First-principles data

According to r²SCAN, AtCs₃O₆Rb₂ (#12) has a volume of 22.2 Å³ per atom.
According to r²SCAN, AgInLa₂S₅ (#36) has a volume of 22.7 Å³ per atom.
At the r²SCAN level, As₂Rh₉Sn₃Y₃ (#189) shows a volume of 17.3 Å³ per atom.
At the r²SCAN level, IrTiZn₃ (#11) shows a volume of 15.0 Å³ per atom.